| Compound | Symmetry | Theory | Remark | Result | experimental value |
|---|---|---|---|---|---|
| HoRuB2 | Pnma, orthorhombic | r²SCAN | 4f moments left out | magnetization M 0.00 μB/atom | - |
| CaBeMn3O8 | R-3m, rhombohedral | HSE06 | - | HSE06 Young's modulus 205 GPa; G_HSE06 82 GPa; bulk modulus calculated with the HSE06 hybrid functional 137 GPa; specific modulus 47.7 GPa cm³/g | - |
| SiTeO5 | Fddd, orthorhombic | r2SCAN+rVV10 | - | magnetization M 0.00 μB/atom | - |
| NaAlTe2 | Pmc21 | r²SCAN | - | cell volume per atom 34.6 Å³/atom | - |
| Ti2CrMn (1 1 0) | Fm-3m, cubic | r²SCAN | - | WF 4.40 eV | - |
| LiCuIn2Te4 | Pc, monoclinic | r2SCAN+rVV10 | - | ρ 5.40 g/cm3; formation energy ΔEcp relative to the most competing phases 11 meV atom⁻¹; cohesive energy 3.16 eV atom⁻¹ | - |
| BiPt6O8 | Pm-3, cubic | r²SCAN | - | cell volume per atom 12.8 Å³/atom | - |
| MnO | Pa-3, cubic | r2SCAN+U | - | ρ 4.89 g/cm3; formation energy ΔEcp relative to the most competing phases 101 meV atom⁻¹ | MnO (cubic, Fm-3m): density 5.37 g/cm³ (298 K) |